compound  system  theory  remark  energy change upon passivation, with atoms supplied by or released as N2 molecules and the Fermi energy at the center of the Al0.25Ga0.75N bandgap (negative when exothermic) [eV]  passivation energy using NH3, liberating 3/2 H2, negative when exothermic, with E_F at gap centre of Al0.25Ga0.75N [eV]
O vacancy with added N near the interface of SiO2 on the polar faces of Al0.25Ga0.75N  1.0 Å inside a-SiO2, from interface 1, the metal face (0001) of Al0.25Ga0.75N against SiO2  r2SCAN  one site in one model; includes a wider rearrangement of the stack; not checked against measurements  -0.04  0.95